First-principles data

At the rev-vdW-DF2 level, tungsten titanium molybdenum telluride (W2TiMoTe8) [P3m1] (+1.6% strain along [1-100], no Poisson relaxation) shows an average DOS within approximately ±0.4 eV of the Fermi level of 0.306 states/eV per atom, an elastic strain energy of 1.935 meV atom⁻¹ and a longitudinal stress in uniaxial tension (+) or compression (−) of 1.611 GPa.

According to vdW-DF-C09, indium germanide (In8Ge3) [C2/m] (under biaxial strain of +3.6% in the (001) plane, other dimensions fixed) (remark: doubtful) has an average DOS within approximately ±0.4 eV of the Fermi level of 0.477 states/eV per atom.

According to rev-vdW-DF2, NbMo2PtTe8 [P2/m] has an average DOS within approximately ±0.4 eV of the Fermi level of 0.702 states/eV per atom.

At the vdW-DF3-opt2 level, CoAlGe [P4/nmm] shows an average DOS within approximately ±0.4 eV of the Fermi level of 0.624 states/eV per atom.

According to LDA, the Nb-W-Fe compound Nb3WFe2 [P4/mmm] (ferromagnetic (100) sheets with alternating magnetization) has an average DOS within approximately ±0.4 eV of the Fermi level of 1.019 states/eV per atom and a maximum site-projected spin moment of 0.862 μ_B.

At the HISS level, ordered Hf0.75Zr0.25Ru [C2/m] shows an average DOS within approximately ±0.4 eV of the Fermi level of 0.127 states/eV per atom.

According to HSE06, the Nb-W-Mo compound NbW2Mo8 [C2/m] has an average DOS within approximately ±0.4 eV of the Fermi level of 0.401 states/eV per atom.

At the HSE06 level, nickel palladium tin antimonide (Ni6Pd2Sn3Sb) [Pmm2] shows an average DOS within approximately ±0.4 eV of the Fermi level of 0.432 states/eV per atom.

At the WC level, Si5Te6 [C2/m] shows an average DOS within approximately ±0.4 eV of the Fermi level of 0.410 states/eV per atom.

According to r2SCAN, FePd5Sb [P4/mmm] (-0.75% uniaxial strain along [110]) has an average DOS within approximately ±0.4 eV of the Fermi level of 0.389 states/eV per atom and a maximum site-projected spin moment of 3.569 μ_B.

According to PBEsol, francium palladium bismuth antimonide (Fr8Pd4Bi3Sb) [Imm2] has an average DOS within approximately ±0.4 eV of the Fermi level of 0.709 states/eV per atom.

According to PBEsol, the Mg-Co-Ag-In compound MgCoAgIn [P-42m] (cell parameters taken from MgIrAgIn) (remark: doubtful) has an average DOS within approximately ±0.4 eV of the Fermi level of 0.672 states/eV per atom, a near-EF spin polarization of -2.02 % and a maximum site-projected spin moment of 1.249 μ_B.

At the PBEsol level, HT-TiPtGe [Pnma] shows an average DOS within approximately ±0.4 eV of the Fermi level of 0.460 states/eV per atom, an isotropic shear modulus μ (Hill approximation) of 82.52 GPa, an E_VRH of 216.2 GPa, a Poisson's ratio (Voigt–Reuss–Hill average) of 0.310, a polycrystalline longitudinal sound velocity of 5.122 km/s and a polycrystalline shear wave velocity of 2.689 km/s.

At the PBEsol level, Ge3Si4C5 [P3m1] shows an average DOS within approximately ±0.4 eV of the Fermi level of 0.191 states/eV per atom.

At the r2SCAN level, ruthenium iridium oxide (RuIrO4) [Pmn21] (under biaxial strain of +2.4% in the (001) plane, other dimensions fixed) shows an average DOS within approximately ±0.4 eV of the Fermi level of 0.505 states/eV per atom, an elastic strain energy of 23.92 meV atom⁻¹ and an average in-plane stress (tensile positive) of 14.70 GPa.

According to r2SCAN, Pd2AuIn [P42/mmc] has an average DOS within approximately ±0.4 eV of the Fermi level of 0.331 states/eV per atom.

At the LDA level, ZrSnSi4CGe5 [R3] shows an average DOS within approximately ±0.4 eV of the Fermi level of 0.465 states/eV per atom.

At the HISS level, In8C4S2TeSe [Imm2] shows an average DOS within approximately ±0.4 eV of the Fermi level of 0.123 states/eV per atom.

According to SG4, molybdenum manganese arsenide (MoMnAs) [P-43m] (+1.5% [110] uniaxial strain) has an average DOS within approximately ±0.4 eV of the Fermi level of 0.476 states/eV per atom, an elastic strain energy of 2.009 meV atom⁻¹ and a longitudinal stress in uniaxial tension (+) or compression (−) of 2.910 GPa.

According to r2SCAN+D3(BJ), vanadium oxide (V8O15) [P-1] (+0.75% [010] uniaxial strain) has an average DOS within approximately ±0.4 eV of the Fermi level of 0.400 states/eV per atom, a near-EF spin polarization of 99.82 % and a maximum site-projected spin moment of 1.209 μ_B.

According to SCAN+rVV10, cobalt copper oxide (CoCuO4) [I41md] has an average DOS within approximately ±0.4 eV of the Fermi level of 0.533 states/eV per atom, a near-EF spin polarization of -46.78 % and a maximum site-projected spin moment of 0.634 μ_B.

According to WC, the Ta-Ru-Pt compound Ta2RuPt [Cmmm] has an average DOS within approximately ±0.4 eV of the Fermi level of 0.593 states/eV per atom.

According to vdW-DF3-opt1, Nb2SSeTe2 [P3m1] (P3m1 configuration, 4% heteroatomic pairs) has an average DOS within approximately ±0.4 eV of the Fermi level of 0.809 states/eV per atom.

At the optB88-vdW level, Al6N3As2Sb [Cm] (cell parameters taken from Ga6N3As2Sb) shows an average DOS within approximately ±0.4 eV of the Fermi level of 0.113 states/eV per atom.

At the r2SCAN level, the La-Zn compound La2Zn17 [R-3m] shows an average DOS within approximately ±0.4 eV of the Fermi level of 0.245 states/eV per atom.

At the MS0 level, the Ir-Co-Ru compound Ir12Co2Ru [I4/m] shows an average DOS within approximately ±0.4 eV of the Fermi level of 0.856 states/eV per atom, a near-EF spin polarization of 5.17 % and a maximum site-projected spin moment of 1.938 μ_B.

According to r2SCAN, Hf9Ta2NbO3 [P-3m1] (-0.75% uniaxial strain along [0001]) has an average DOS within approximately ±0.4 eV of the Fermi level of 0.541 states/eV per atom, an elastic strain energy of 0.960 meV atom⁻¹ and a longitudinal stress in uniaxial tension (+) or compression (−) of -2.199 GPa.

At the BEEF-vdW level, the Zr-Cu-Fe-Ni compound Zr8Cu2FeNi [P422] (under +3.6% shear between [001] and [110]) shows an average DOS within approximately ±0.4 eV of the Fermi level of 1.257 states/eV per atom.

According to PBEsol, HfTi3CN2 [P1] (-2.4% uniaxial strain along [100], other dimensions held) has an average DOS within approximately ±0.4 eV of the Fermi level of 0.334 states/eV per atom, an elastic strain energy of 8.560 meV atom⁻¹ and a longitudinal stress in uniaxial tension (+) or compression (−) of -10.31 GPa.

According to r2SCAN, Ca3RuFe2O9 [P4/mmm] (on the lattice of Sr3RuFe2O9) has an average DOS within approximately ±0.4 eV of the Fermi level of 0.202 states/eV per atom, a near-EF spin polarization of 2.05 % and a maximum site-projected spin moment of 3.558 μ_B.

According to PBEsol, the Mn-Ir compound MnIr3 [Cmcm] has an average DOS within approximately ±0.4 eV of the Fermi level of 0.955 states/eV per atom and a maximum site-projected spin moment of 2.002 μ_B.

According to PBEsol, V11Co [Immm] has an average DOS within approximately ±0.4 eV of the Fermi level of 1.262 states/eV per atom, an isotropic shear modulus μ (Hill approximation) of 49.97 GPa, an E_VRH of 138.7 GPa, a Poisson's ratio (Voigt–Reuss–Hill average) of 0.388, a polycrystalline longitudinal sound velocity of 6.326 km/s and a polycrystalline shear wave velocity of 2.711 km/s.